Q: What does PBEsol on r2SCAN+rVV10 geometries give for a ferroelectric Pca2_1 Hf0.5Zr0.5O2(001) film sandwiched between Ti-terminated TiN(111) electrodes under short-circuit conditions (ordered-alloy film 8 cation planes thick, rock-salt TiN strained to match it, abrupt single-domain model, polarization from the cubic fluorite reference, top interface with Pt taking the metal sites of the electrode's first plane, P pointing toward the top interface) (remark: not checked against measurements; an electrode reconstructed; the reference film became distorted at an interface)?
A: The change of the top interface's conduction-band barrier relative to the unmodified interface is 2.19 eV.